Computed values

optB88-vdW predicts that Ta4C2PS in #187 (remark: doubtful: it includes the strain energy of another functional's geometry) has an E_f of -0.80 eV/atom.
PET-OMAD-S (machine-learned potential) predicts that Mg2Y2AgAu3 in #107 has an E_f of -0.63 eV/atom.